r²SCAN gives SrCaMoTe4 in P2/m a theoretical density of 5.39 g/cm3, a decomposition energy (negative if stable) of 47 meV/atom, a cohesive energy per atom of 3.87 eV atom⁻¹ and a D(E_F) of 0.10 per eV per atom. r²SCAN predicts that BaRu2O6 in P-31m, no. 162 has a theoretical density of 5.38 g/cm3, a decomposition energy (negative if stable) of -34 meV/atom and a cohesive energy per atom of 5.19 eV atom⁻¹. r²SCAN gives NbCoPd4 in P4/nmm, no. 129 a theoretical density of 10.89 g/cm3, a decomposition energy (negative if stable) of 76 meV/atom, a cohesive energy per atom of 4.84 eV atom⁻¹ and a D(E_F) of 0.60 per eV per atom. r2SCAN+rVV10 predicts that Tl2Ti4O9 in C2/m, no. 12 has a theoretical density of 6.03 g/cm3, a decomposition energy (negative if stable) of 3 meV/atom and a cohesive energy per atom of 6.21 eV atom⁻¹. r²SCAN gives V2CrTcNiAlB4 in Pmm2 a theoretical density of 6.57 g/cm3, a decomposition energy (negative if stable) of 56 meV/atom, a cohesive energy per atom of 5.83 eV atom⁻¹ and a D(E_F) of 0.54 per eV per atom. r²SCAN predicts that CoCuGa2 in Fm-3m, no. 225 has a theoretical density of 8.80 g/cm3, a decomposition energy (negative if stable) of 134 meV/atom, a cohesive energy per atom of 3.60 eV atom⁻¹ and a D(E_F) of 0.45 per eV per atom. r²SCAN gives ScWRe2C3 in P3m1 a theoretical density of 13.48 g/cm3, a decomposition energy (negative if stable) of 80 meV/atom, a cohesive energy per atom of 7.32 eV atom⁻¹ and a D(E_F) of 0.19 per eV per atom. r2SCAN+rVV10 gives Bi2RuO7 in Ima2, no. 46 a theoretical density of 6.87 g/cm3, a decomposition energy (negative if stable) of 173 meV/atom and a cohesive energy per atom of 4.11 eV atom⁻¹. When Ga (Cmce) is measured, the density is 5.904 g/cm³ (near STP) and the cohesive energy is 2.82 eV per atom (heat of atomization). r²SCAN predicts that Ga in Cmcm (no spin) has a theoretical density of 6.38 g/cm3, a cohesive energy per atom of 2.76 eV atom⁻¹ and a D(E_F) of 0.308 per eV per atom. When AlN (wurtzite, P63mc) is measured, the density is 3.26 g/cm³ (300 K) and the cohesive energy is 5.835 eV per atom. r²SCAN gives AlN in Pa-3, no. 205 a theoretical density of 3.40 g/cm3, a decomposition energy (negative if stable) of 459 meV/atom and a cohesive energy per atom of 5.36 eV atom⁻¹. r²SCAN gives Fe5GeSi4 in R-3m a theoretical density of 7.30 g/cm3, a decomposition energy (negative if stable) of 95 meV/atom, a cohesive energy per atom of 4.73 eV atom⁻¹ and a D(E_F) of 0.15 per eV per atom. r²SCAN gives Lu3O4 in Fd-3m, no. 227 a theoretical density of 9.59 g/cm3, a decomposition energy (negative if stable) of 237 meV/atom, a cohesive energy per atom of 6.92 eV atom⁻¹ and a D(E_F) of 0.51 per eV per atom.